Simulation summary

Calculations on the etch step (*Si)2(*SiH)Si• + CH2F2(g) → (*Si)2(*SiH)SiF + CH2F(g) (the dangling bond taking F from CH2F2) on (100) silicon with a 2×1 dimer reconstruction and every dimer atom singly H-terminated (1.18 nm² cell) with HSE06-D3(BJ)//r2SCAN+rVV10 with a CCSD(T) cluster correction (remark: this method missed its lab check on barriers; semilocal DFT tends to lower or remove radicals' barriers) yield an activation barrier (from the adsorbed state) of 1.44 eV, a transition-state energy (relative to the separated reactants) of 1.26 eV, a reverse barrier (from the adsorbed products) of 2.07 eV and an overall barrier (largest rise from any state to a later one, desorption included) of 1.44 eV. With HSE06-D3(BJ)//r2SCAN+rVV10, we obtain for the reaction O-Mn(C5H5)* + H2O → O-Mn(OH)* + CpH (co-reactant's ligand exchange; following O-H* + MnCp2 → O-Mn(C5H5)* + CpH; the grafted Mn is bonded to one O and one OH of the surface) on low-cristobalite SiO2(101) with 4.9 single silanol groups per square nanometre (1.63 nm² cell) (remark: r2SCAN+rVV10 missed its lab check on barriers; a lower path may exist; the reference surface isn't in its lowest form; the reference surface relaxed to a lower form) an activation barrier (from the adsorbed state) of 0.76 eV, a transition-state energy (relative to the separated reactants) of -0.01 eV, a reverse barrier (from the adsorbed products) of 0.50 eV and an overall barrier (largest rise from any state to a later one, desorption included) of 0.97 eV. With r2SCAN+rVV10, we obtain for the etch step (*Ge)2(*GeH)Ge• + F2(g) → (*Ge)2(*GeH)GeF + F(g) (the dangling bond taking F from F2) on Ge(100)-(2×1), with one H on each dimer atom (1.28 nm² cell) (remark: this method missed its lab check on barriers; no saddle was found; semilocal DFT tends to lower or remove radicals' barriers) an activation barrier (from the start of the path) of 0.00 eV. Calculations on the etch step CHF3(g) → CHF (on 1 N) + 2 F (each on 1 Si), with the surface's Si-N parted, and Si-N and Si-N formed (CHF3 breaking its C-F bond) on clean (0001) face of beta-Si3N4 (1.50 nm² cell) with HSE06-D3(BJ)//r2SCAN+rVV10 (remark: not checked against measurements; the surface is metastable, as it has a lower form) yield an activation barrier (from the start of the path) of 0.25 eV, a transition-state energy (relative to the separated reactants) of -0.52 eV and a reverse barrier of 4.90 eV.